DFT results

At the rev-vdW-DF2 level, a 5-layer stack of WSe2 in AbA BcB CaC AcA CbC stacking (stacking sequence read from the bottom up, capital letters denote anions) (remark: not checked against measurements) shows a change in average atomic-site electrostatic potential from layer 1 to layer 2 (numbered from the bottom up) of -42.6 mV, a change in average atomic-site electrostatic potential from layer 2 to layer 3 (numbered from the bottom up) of -52.5 mV, a change in average atomic-site electrostatic potential from layer 3 to layer 4 (numbered from the bottom up) of -1.7 mV and a change in average atomic-site electrostatic potential from layer 4 to layer 5 (numbered from the bottom up) of -61.1 mV. According to rev-vdW-DF2, a stack of α-In2Se3 (fourfold side up), α-In2Se3 (fourfold side down) and α-In2Se3 (fourfold side down) (bottom to top) in AcBbA BcCaB CaAbC stacking (stacking sequence read from the bottom up, capital letters denote anions) (remark: not checked against measurements; rough, as the gap is nearly or fully closed) has a change in average atomic-site electrostatic potential from layer 1 to layer 2 (numbered from the bottom up) of 149.7 mV and a change in average atomic-site electrostatic potential from layer 2 to layer 3 (numbered from the bottom up) of -796.4 mV. At the optB86b-vdW level, a 6-layer MoS2 slab with the stacking sequence AbA BcB CaC AbA BcB CaC (stacking sequence read from the bottom up, capital letters denote anions) (remark: not checked against measurements) shows a change in average atomic-site electrostatic potential from layer 1 to layer 2 (numbered from the bottom up) of -50.2 mV, a change in average atomic-site electrostatic potential from layer 2 to layer 3 (numbered from the bottom up) of -59.3 mV, a change in average atomic-site electrostatic potential from layer 3 to layer 4 (numbered from the bottom up) of -59.4 mV, a change in average atomic-site electrostatic potential from layer 4 to layer 5 (numbered from the bottom up) of -59.5 mV and a change in average atomic-site electrostatic potential from layer 5 to layer 6 (numbered from the bottom up) of -66.5 mV. At the r2SCAN+rVV10 level, a 5-layer stack of WS2 in AbA CaC BcB CbC BcB stacking (stacking sequence read from the bottom up, capital letters denote anions) (remark: not checked against measurements) shows a change in average atomic-site electrostatic potential from layer 1 to layer 2 (numbered from the bottom up) of 61.3 mV, a charge transfer (CT) in electrons from lower layer 1 to upper layer 2 of -1.72 ×10¹² cm⁻², a change in average atomic-site electrostatic potential from layer 2 to layer 3 (numbered from the bottom up) of 55.2 mV, a charge transfer (CT) in electrons from lower layer 2 to upper layer 3 of -1.69 ×10¹² cm⁻², a change in average atomic-site electrostatic potential from layer 3 to layer 4 (numbered from the bottom up) of -0.6 mV and a charge transfer (CT) in electrons from lower layer 3 to upper layer 4 of 0.04 ×10¹² cm⁻².